Simulation summary

Y2O3(010) surface in Pbcn, #60, 11.6 Å film / DFT (LDA) / CBM depth below vacuum: 2.65 eV [observed: Y2O3 (Ia-3): electron affinity = 1.84 eV]